Computed values

According to r2SCAN+rVV10, GaNbWS$_{5}$ in P6$_{3}$mc has a ρ of 5.62 g/cm3, a decomposition energy ΔE$_{d}$ (compound minus competing phases) of 233 meV per atom, a crystal binding energy relative to isolated atoms of 4.99 eV per atom and a D(E$_{F}$) of 0.50 per eV per atom.

According to r²SCAN, Ca2Al5F19 in P21/m has a volume of 11.6 A^3/atom.

At the r²SCAN level, FeAl$_{2}$ in Fddd shows a largest atom-resolved magnetic moment of 1.72 Bohr magnetons, a μ$_{0M}$ of 0.42 T, an abs((N_↑ − N_↓)/(N_↑ + N_↓)) at E$_{F}$ of 32 % and an energy by which FM order is favored over the best competing order of 11 meV per magnetic atom.

At the r²SCAN level, TiAu6 in C2/m shows a volume of 17.1 A^3/atom.

At the r2SCAN+rVV10 level, V$_{2}$SiSe$_{5}$ in P-1 shows a heat of formation of -0.79 eV per atom.

According to r²SCAN, TaVS$_{6}$ in Pm has a heat of formation of -0.83 eV per atom.

At the r²SCAN level, Fe3Sn6Ge in C2/m shows a volume of 20.5 A^3/atom.

According to r²SCAN, CaRhAl in Cmcm has a volume of 20.0 A^3/atom.

According to HSE, AgCuAl$_{2}$Se$_{4}$ in I-42m has a magnetic moment of 0.00 μB per atom.

At the r²SCAN level, CdGa$_{2}$O$_{2}$ in C2/m shows a volume of 15.7 A^3/atom.

At the r2SCAN+U level, Ba2CuSbO6 in Fm-3m, No. 225 shows a computed bandgap of 0.00 eV.

According to r²SCAN, TmPtScO$_{5}$ in P1 (remark: 4f moments left out) has a magnetic moment of 0.00 μB per atom.

At the r2SCAN+rVV10 level, La$_{2}$SiN$_{2}$S$_{2}$ in P-1 shows a volume of 20.9 A^3/atom.

According to DD-RSH-CAM with spin-orbit coupling, HgCd$_{3}$Te$_{4}$ in P-43m has a computed bandgap of 1.15 eV. Measurements on Cd0.75Hg0.25Te (alloy, F-43m) find an optical gap of 1.15 eV (film, electrodeposited as x = 0.72, annealed at 300 C with Hg loss, optical absorption).

According to r²SCAN, NbSiO$_{4}$ in P1 has a heat of formation of -2.87 eV per atom.

According to r2SCAN+rVV10, Ge2Se5 in C2 has a volume of 27.1 A^3/atom.